Calculated properties

## CF3CH2OH adsorbed on hydroxylated α-cristobalite SiO2(101) with 4.9 single Si–OH groups per nm², molecular adsorption, coverage 0.61 nm⁻²
rev-vdW-DF2//r2SCAN+rVV10 results
remark: the same calculation in r2SCAN+rVV10 missed its lab check
electronic adsorption energy ΔE_ads, exothermic negative: -0.68 eV

## NH3 on the fully Si–Cl terminated Si(111) surface, molecular adsorption, coverage 0.87 nm⁻²
CCSD(T)-corrected RPA+rSE//r2SCAN+rVV10 results
remark: not checked against measurements
electronic adsorption energy ΔE_ads, exothermic negative: -0.12 eV